Calculated properties

Within r2SCAN+rVV10, Ba2ScPaS6 (P21/c) is found to have a mean Bader effective charge QB of Ba of 1.53 e, a mean Bader effective charge QB of Sc of 1.88 e, a mean Bader effective charge QB of Pa of 2.34 e and a mean Bader effective charge QB of S of -1.21 e.
SrSn3 (R-3m) was studied in r²SCAN, where its mean Bader effective charge QB of Sr equals 1.35 e and its mean Bader effective charge QB of Sn equals -0.45 e.
C2H12BI3N2 (P2_1/m) was studied in r2SCAN+rVV10, where its mean Bader effective charge QB of C equals 0.27 e, its mean Bader effective charge QB of H equals 0.06 e, its mean Bader effective charge QB of B equals 2.04 e, its mean Bader effective charge QB of N equals -1.30 e and its mean Bader effective charge QB of I equals -0.24 e.
Within r2SCAN+rVV10, UHCl2 (P6_3/mmc) is found to have a mean Bader effective charge QB of U of 2.00 e, a mean Bader effective charge QB of H of -0.59 e and a mean Bader effective charge QB of Cl of -0.70 e.
SnTeSe (Pnma) was studied in r2SCAN+rVV10, where its mean Bader effective charge QB of Sn equals 0.93 e, its mean Bader effective charge QB of Te equals -0.14 e and its mean Bader effective charge QB of Se equals -0.79 e.
Ba2CuAu6Sn (C2/m) was studied in r²SCAN, where its mean Bader effective charge QB of Ba equals 1.43 e, its mean Bader effective charge QB of Cu equals 0.25 e, its mean Bader effective charge QB of Au equals -0.62 e and its mean Bader effective charge QB of Sn equals 0.60 e.
Within r²SCAN, ZnPr2BaO5 (I4/mcm) is found to have a mean Bader effective charge QB of Ba of 1.55 e, a mean Bader effective charge QB of Pr of 2.14 e, a mean Bader effective charge QB of Zn of 1.20 e and a mean Bader effective charge QB of O of -1.41 e.
Heusler GaTaNi2 was studied in r²SCAN, where its mean Bader effective charge QB of Ni equals -0.65 e, its mean Bader effective charge QB of Ta equals 1.24 e and its mean Bader effective charge QB of Ga equals 0.05 e.
Within r²SCAN, Al4NbSc (F-43m) is found to have a mean Bader effective charge QB of Sc of 1.42 e, a mean Bader effective charge QB of Nb of 0.07 e and a mean Bader effective charge QB of Al of -0.37 e.
TiOF (P2/m) was studied in r2SCAN+U, where its mean Bader effective charge QB of Ti equals 2.10 e, its mean Bader effective charge QB of O equals -1.34 e and its mean Bader effective charge QB of F equals -0.76 e.
Within r²SCAN, SnAu4Ge2 (C2/m) is found to have a mean Bader effective charge QB of Au of -0.47 e, a mean Bader effective charge QB of Sn of 0.78 e and a mean Bader effective charge QB of Ge of 0.54 e.
Within r²SCAN, Ga2Zn2Mg (I4/mmm) is found to have a mean Bader effective charge QB of Mg of 1.57 e, a mean Bader effective charge QB of Zn of -0.63 e and a mean Bader effective charge QB of Ga of -0.16 e.
Within r²SCAN, Pt3FeSb8 (P2/m) is found to have a mean Bader effective charge QB of Fe of 0.07 e, a mean Bader effective charge QB of Pt of -0.91 e and a mean Bader effective charge QB of Sb of 0.33 e.
Within r²SCAN, In2CuBa (Cmcm) is found to have a mean Bader effective charge QB of Ba of 1.21 e, a mean Bader effective charge QB of Cu of -0.51 e and a mean Bader effective charge QB of In of -0.35 e.
Within r²SCAN, AuRh6Ti5 (Immm) is found to have a mean Bader effective charge QB of Ti of 1.51 e, a mean Bader effective charge QB of Rh of -1.13 e and a mean Bader effective charge QB of Au of -0.78 e.
Ir2HfSc2 (P-3m1) was studied in r²SCAN, where its mean Bader effective charge QB of Sc equals 1.55 e, its mean Bader effective charge QB of Hf equals 1.61 e and its mean Bader effective charge QB of Ir equals -2.36 e.